* S_Al at the coincidence-site-lattice interface between Al-terminated θ-CuAl₂(001) and Ta-terminated WC-type TaN(0001), area per solute 1.08 nm², supercell with 3:15 surface cells, rotation angle 15°, in-plane strains in TaN of 0.1% and -3.7%: DFT-r2SCAN (remark: this method missed its lab check; an idealized interface, with no sites tried inside the TaN; the host has moments that may be an artifact; the conductor would break within itself first; the fracture surfaces are metastable) Rice-Wang ΔW_sep per solute, solute retained on the cleaved TaN surface (< 0 embrittling) -3.44 eV, shift in the work of separation per unit interface area due to segregation, for cleavage leaving the solute on TaN -0.51 J/m²